Calculated properties

diffusion of the Si vacancy along the coincidence interface of tetragonal MoSi2(110) with Ru(0001), matched at 7:19 surface cells, rotated by 4.2°, Ru strained by 1.6% and 1.3% | RPBE (remark: the same calculation in r2SCAN missed its lab check; an idealized interface) | segregation energy from the same defect in bulk MoSi2 (negative if bound): -1.13 eV
diffusion of the Si self-interstitial along the coincidence interface of tetragonal MoSi2(110) with N-terminated TiN(111), 4:9 heterointerface supercell, azimuthal angle 0.1°, misfit strain of 0.9% and 0.6% accommodated in TiN | r²SCAN (remark: this method missed its lab check; an idealized interface) | segregation energy from the same defect in bulk MoSi2 (negative if bound): -5.92 eV
diffusion of the Mo self-interstitial along the coincidence interface of tetragonal MoSi2(110) with bcc Ta(110), 3:7 surface unit cells, twist angle 24.7°, in-plane strain in Ta of 1.4% and -3.1% | r²SCAN (remark: this method missed its lab check; an idealized interface; metastable, as the host can rebuild around the defect; the defect's lowest form includes an antisite, and might come apart) | segregation energy from the same defect in bulk MoSi2 (negative if bound): -3.69 eV